| Crystal | Symmetry | Case | Theory | Remark | Ratio of this step's formation energy per unit length to that of the step along [-111] |
|---|---|---|---|---|---|
| W | Im-3m | step along [0-11] (that of faces tilted towards (100)) on the (211) surface, unreconstructed, one layer high | RPBE on rescaled PBEsol geometries | the same calculation in r2SCAN+rVV10 missed its lab check; not converged with the slab's thickness or the k-mesh; depends on the convention for the terraces' area, here their perpendicular projection | 2.19 |